- initially bare Ge(100), with buckled dimers (p(2×2)), then modified (added HCl: 6.3 per nm²), recoil ejection of GeHCl2 from the surface, kick along the outward normal to the group GeHCl2 as a whole, which has 1 Ge-Ge bond to the surface and whose Ge lies 1.80 Å below the highest atom, 1.28 nm² cell at 0 K: r²SCAN molecular dynamics (remark: not checked against measurements) outward kinetic energy left to the GeHCl2 once it has escaped (estimated after a recoil of 3.146 eV) 0.02 eV, outward kinetic energy left to the GeHCl2 once it has escaped (estimated after a recoil of 3.319 eV) 0.19 eV, outward kinetic energy left to the GeHCl2 once it has escaped (estimated after a recoil of 3.535 eV) 0.42 eV